Computed values

Compound; Space group; Case; experiment; Method; Remark; Result
Ta₃W₃N₄; P4mm, no. 99; -; -; r²SCAN; -; electronic DOS in a window of about ±0.4 eV centered on the Fermi energy 0.275 states/eV per atom
Ge₅Si; Imm2, no. 44; -; -; PET-OMAD-S (machine-learned potential); -; volume 22.2 Å^3/atom
Ti₅MoN₆; C2/m, no. 12; -; -; PET-OMat-S (machine-learned potential); -; formation energy from the elements -1.53 eV/atom
ZnAl₂; Immm, no. 71; (0 0 1)-oriented surface, 4.2 Å thick layer; -; LDA; doubtful: it includes the strain energy of another functional's geometry; surface energy γ 1.11 J/m²
MnNiF4; Cmmm; neutral Mn vacancy, 24-atom cell; -; PBEsol; not the ground state; "mean outward relaxation of the nearest neighbours around the defect 0.132 Å; displacement d_max of the most displaced host atom 0.233 Å"
MgZnTe₂; R3m, no. 160; neutral tellurium-on-zinc antisite defect (site 2 of 2), supercell size: 32 atoms; -; r²SCAN; -; "calculated largest eigenvalue gap in the neighborhood of the Fermi level 0.719 eV; calculated highest occupied to lowest unoccupied eigenvalue gap 0.719 eV"
Bi2OS2; -; Zn substituting for Bi (4-fold site) in a sheet, 1 in 8; -; PBEsol; -; "calculated largest eigenvalue gap in the neighborhood of the Fermi level 0.856 eV; calculated highest occupied to lowest unoccupied eigenvalue gap 0.000 eV"
MgCdZnO₃; Cm, no. 8; -; -; PBEsol+D3(BJ); -; calculated Eg 0.94 eV
fcc ytterbium; -; (0 0 1)-oriented surface, 16.1 Å thick layer; bulk Yb (Fm-3m): band gap = 0 eV (a metal, no gap); r²SCAN; 4f levels left out; calculated Eg 0.00 eV
β-zinc pyrovanadate; -; (1 1 0)-oriented surface, 5.0 Å thick layer; -; PBEsol; -; surface energy γ 0.42 J/m²
SnSSe; P2/m; P substituting for Se, 1 in 8; -; r2SCAN+rVV10; doubtful: it includes the strain energy of another functional's geometry; substitution energy 2.03 eV
InGaAlAs₃; P3m1, no. 156; (11-20)-oriented surface, 4.2 Å thick layer; -; PBEsol; -; IP 5.36 eV